r2SCAN meta-GGA gives YNiAl (Pnma, No. 62) (remark: metallic, and in good metals electrons carry most of the heat) a Pugh's ratio B/G of 2.61, a longitudinal wave speed cL of 5.28 km s⁻¹, a transverse acoustic velocity of 2.66 km s⁻¹, an average sound speed v_avg of 2.98 km s⁻¹, a Debye temperature TD of 339 K and a theoretical minimum κL of 0.86 W/mK.